Calculated properties

Co solute at the fcc Rh Σ3 (112)[1-10] STGB, taking the place of rhodium atoms, 2.83 solute atoms per square nanometre by r2SCAN meta-GGA -> minimum Co–Rh separation 2.54 angstrom, q_Bader(Co solute) 0.47 e, solute-induced expansion normal to the boundary (relative to the clean boundary) -0.05 angstrom, magnetic moment of the Co impurity 2.20 μ_B